Calculated properties

Within HSE06+D3, In<sub>2</sub>Te<sub>5</sub> (space group C2/m, monoclinic) is found to have a calculated minimum direct energy gap of 1.746 eV. Within LDA, ZrS<sub>2</sub>Br<sub>2</sub> (space group C2/m, monoclinic) is found to have a calculated minimum direct energy gap of 1.330 eV. Within r2SCAN+SOC, InGaBP<sub>3</sub> (space group Cm, monoclinic) is found to have a calculated minimum direct energy gap of 0.980 eV. A (110) slab of beta-PbO<sub>2</sub> (space group P4<sub>2</sub>/mnm, tetragonal) (14.1 Å film) was studied in HSEsol, where its calculated minimum direct energy gap equals 0.707 eV.